DFT results

crystal; space group; theory; result
popovite (Cu₅O₂(AsO₄)₂); -; r2SCAN; "Vzz at the As nucleus -2.43 ×10²¹ V/m²; asymmetry parameter η of the As EFG tensor 0.12; absolute value of eQV_zz/h at the arsenic nucleus 18.3 MHz; highest As NQR frequency 9.17 MHz"
BaSrAs₂; P6̄2m, #189; r²SCAN+rVV10; B0 40 GPa